Computed values

Formula	Space group	Theory	Result
Li2ThPt3	P6/mmm	r²SCAN	B_0 139 GPa
Ba3InS4Cl	No. 140	r²SCAN+rVV10	donor level depth E_C − E_D (hydrogenic model) 39.4 meV; donor Bohr radius 11.3 angstrom; static permittivity ε_s in the screened Coulomb potential of a point charge 16.9
AgInOF2	No. 62	r²SCAN+rVV10	B_0 108 GPa
MgZnZrSiN4	No. 7	the RPA on the rivals' mixture (on r²SCAN's orbitals)	RPA energy with respect to decomposition products 133 meV per atom